Calculated properties

1. HoAlO₃ (holmium aluminate) (Pnma, No. 62): r2SCAN+U crystallographic density D_x 7.92 g/cm³, decomposition energy ΔE_d (compound minus competing phases) -6 meV atom⁻¹
2. orthorhombic calcium zirconate: r2SCAN meta-GGA crystallographic density D_x 4.62 g/cm³, decomposition energy ΔE_d (compound minus competing phases) -20 meV atom⁻¹, cohesive energy per atom 6.85 eV per atom [lab value: density 4.621 g/cm³ (perovskite type, X-ray cell volume)]
3. Ta₂Mn₃Si (P6₃/mmc, No. 194): r2SCAN meta-GGA crystallographic density D_x 11.39 g/cm³, decomposition energy ΔE_d (compound minus competing phases) -14 meV atom⁻¹, cohesive energy per atom 5.37 eV per atom, DOS at the Fermi level 0.74 per eV per atom
4. Co₅Si₃ (P6₃/mcm, No. 193): r2SCAN meta-GGA crystallographic density D_x 7.20 g/cm³, decomposition energy ΔE_d (compound minus competing phases) 47 meV atom⁻¹, cohesive energy per atom 5.02 eV per atom, DOS at the Fermi level 0.59 per eV per atom
5. CuTaF₆ (R3̄, No. 148): r2SCAN+rVV10 crystallographic density D_x 5.65 g/cm³, decomposition energy ΔE_d (compound minus competing phases) 61 meV atom⁻¹, cohesive energy per atom 5.14 eV per atom
6. Sc₆IrO₁₂ (R3̄, No. 148): r2SCAN meta-GGA crystallographic density D_x 5.06 g/cm³, decomposition energy ΔE_d (compound minus competing phases) 3 meV atom⁻¹, cohesive energy per atom 6.62 eV per atom
7. Fe2Co3Al (P-3m1): r2SCAN meta-GGA crystallographic density D_x 7.66 g/cm³, decomposition energy ΔE_d (compound minus competing phases) -1 meV atom⁻¹, cohesive energy per atom 4.86 eV per atom, DOS at the Fermi level 0.15 per eV per atom
8. MgTe (F-43m): r2SCAN meta-GGA crystallographic density D_x 3.73 g/cm³, decomposition energy ΔE_d (compound minus competing phases) -525 meV atom⁻¹, cohesive energy per atom 3.05 eV per atom [lab value: MgTe (phase not stated): density 3.86 g/cm³, cohesive energy 2.86 eV per atom (heats of formation)]
9. Ti₂Ni (Fd3̄m, No. 227): r2SCAN meta-GGA crystallographic density D_x 5.78 g/cm³, decomposition energy ΔE_d (compound minus competing phases) -10 meV atom⁻¹, cohesive energy per atom 4.95 eV per atom, DOS at the Fermi level 1.07 per eV per atom
10. ordered Zr₀.₈Ti₀.₂N (I4/m, No. 87): r2SCAN meta-GGA crystallographic density D_x 6.91 g/cm³, decomposition energy ΔE_d (compound minus competing phases) 49 meV atom⁻¹, cohesive energy per atom 7.04 eV per atom, DOS at the Fermi level 0.37 per eV per atom
11. Bi3Se4 (R-3m): rev-vdW-DF2 crystallographic density D_x 7.68 g/cm³, decomposition energy ΔE_d (compound minus competing phases) 52 meV atom⁻¹, DOS at the Fermi level 0.37 per eV per atom
12. Co3GeSe5 (P2/m): r2SCAN meta-GGA crystallographic density D_x 7.13 g/cm³, decomposition energy ΔE_d (compound minus competing phases) 26 meV atom⁻¹, cohesive energy per atom 3.71 eV per atom, DOS at the Fermi level 0.26 per eV per atom
13. SrNiH₆ (R3̄m, No. 166): r2SCAN meta-GGA crystallographic density D_x 3.26 g/cm³, decomposition energy ΔE_d (compound minus competing phases) 84 meV atom⁻¹, cohesive energy per atom 2.80 eV per atom
14. cubic barium stannate (Pm3̄m, No. 221): r2SCAN meta-GGA crystallographic density D_x 7.16 g/cm³, decomposition energy ΔE_d (compound minus competing phases) -36 meV atom⁻¹, cohesive energy per atom 5.23 eV per atom [lab value: density 7.24 g/cm³ (cubic, 298 K)]
15. Sr₂PF (Pmmn, No. 59): r2SCAN meta-GGA crystallographic density D_x 3.66 g/cm³, decomposition energy ΔE_d (compound minus competing phases) 26 meV atom⁻¹, cohesive energy per atom 4.32 eV per atom
16. In2GeSe (P-4m2): r2SCAN meta-GGA crystallographic density D_x 5.34 g/cm³, decomposition energy ΔE_d (compound minus competing phases) 13 meV atom⁻¹, cohesive energy per atom 3.13 eV per atom